* Be2Si2BiAs3 (space group C2): TPSS electron band mass 0.29 m_0